| Crystal | Symmetry | Functional | Density of states within about 0.2 eV of the Fermi level [states/eV per atom] | Mean Fermi velocity [10⁵ m/s] |
|---|---|---|---|---|
| W2IrRu | P4/mmm, No. 123 | WC | 0.764 | 5.589 |